compound; space group; system; method; remark; result
delafossite PtCoO2; -; -; DFT (PBE); doubtful: it includes the strain energy of another functional's geometry; ΔE_f -0.81 eV/atom
Nb2CO; R-3m; (10-10) surface, film thickness 4.6 Å; MACE-MPA-0 (machine-learned potential); -; surface formation energy 2.17 J/m²
L11 NiCu; -; (11-20) surface, film thickness 4.9 Å; DFT (PBEsol); -; "average nearest-neighbour interatomic distance 2.393 Å; extent of the slab's atomic coordinates along the surface normal 3.647 Å; smallest interatomic separation 2.369 Å"
CsRbScTlCl6; F-43m; -; B3LYP; -; computed band gap 4.82 eV
Si2Ge5C; P-42m; -; GFN1-xTB (tight binding); -; "near-Fermi-level density of states (DOS, window half-width ≈ 0.4 eV) 0.195 states/eV per atom; shear modulus (VRH average) 37.66 GPa; E_Hill 98.42 GPa; formation energy referenced to the P-43m phases of Si3Ge5 and Ge5C3 111.1 meV atom⁻¹; Poisson's ratio from the Hill-averaged bulk and shear moduli 0.307; H_V (empirical estimate) 5.687 GPa"
Al5P2As3; I-4m2; (100) surface, 7.9 Å film; hybrid DFT (HSE06); -; EA 4.03 eV
Hf2Ta3C5; Immm; neutral Ta-on-Hf antisite, relative to the pure elements, supercell of 30 atoms; DFT (PBEsol); -; energy of formation 0.69 eV
Ti3CN2; C2/m; neutral Ti-site vacancy (site 1 of 2), relative to the pure elements, supercell of 30 atoms; DFT (r2SCAN); doubtful: it includes the strain energy of another functional's geometry; energy of formation 4.66 eV
TaAsP; C2/m; (100) surface, film thickness 11.9 Å; DFT (PBE); -; computed band gap 0.00 eV
Ge2Sb2Te5; P-1; (100) surface, film thickness 10.2 Å; PET-OMat-S (machine-learned potential); -; surface formation energy 0.12 J/m²
fcc In; -; (001) surface, film thickness 14.4 Å; PBE+rVV10L; -; near-Fermi-level density of states (DOS, window half-width ≈ 0.2 eV) 0.427 states/eV per atom
HfWN2; P-6m2; (11-20) surface, 7.3 Å film; DFT (PBEsol); -; surface formation energy 2.67 J/m²